Computed values

Lu3C2 in P-3m1 was studied in optB88-vdW, where its volume equals 18.4 Å³ per atom.
B2PAs in I-42d was studied in r²SCAN+D3(BJ), where its computed Eg equals 1.35 eV.
Within DFT-HSE06, PrNiB2 in Amm2 (remark: not the ground state) is found to have an electronic DOS in a window of about ±0.2 eV centered on the Fermi energy of 0.407 states/eV per atom, a spin polarization near the Fermi level of 1.41 % and a max. atomic spin moment ms of 1.979 μ_B.
Within DFT-r2SCAN, Al5P3BiSb in R3m ([1-100]–[0001] shear strain: +3.6%) (remark: without LO-TO splitting) is found to have an ω_max(Γ) of 442 cm-1.
Within LC-ωPBE, Pb5SnS4Se2 in P-3m1 is found to have a computed Eg (direct) of 4.309 eV.
Sr2AuCu in Amm2 was studied in LAK, where its electronic DOS in a window of about ±0.2 eV centered on the Fermi energy equals 0.552 states/eV per atom and its avg. Fermi velocity vF equals 5.149 10⁵ m/s.
VNbSiGe in Pmm2 was studied in DFT-r2SCAN, where its formation energy equals -0.23 eV atom⁻¹.
Y6Al2N in Fm-3m was studied in LAK, where its computed Eg equals 0.00 eV.
Al3BN2P2 in P3m1 was studied in MACE-MPA-0 (machine-learned potential), where its formation energy equals -0.72 eV atom⁻¹.
Within DFT-r2SCAN, CdIn2GeSbAs3 in Cm is found to have a lowest optical-branch frequency at the BZ center (negative for an imaginary mode) of 45.42 cm-1.
InBi3Sb4O12 in P1 was studied in DFT-PBEsol, where its static εr equals 22.9.
Mn2GeSe4 in Cmmm (on the lattice of Mn2SnSe4) was studied in DFT-r2SCAN (remark: without LO-TO splitting), where its ω_max(Γ) equals 238 cm-1.